First-principles data

Compound	Space group	System	Method	EA [eV]
Cu3VTe3S	R3m, No. 160	(02-21)-oriented surface, outermost layer Cu, subsurface 2 Cu, from the bulk band edges	HSE	4.78